DFT results

- orthorhombic BReTa [Pmma]: r²SCAN ρ$_{calc}$ 16.78 g/cm3, energy relative to the most stable decomposition products 11 meV atom⁻¹, atomization energy per atom 7.86 eV/atom, density of states at the Fermi level 0.36 per eV per atom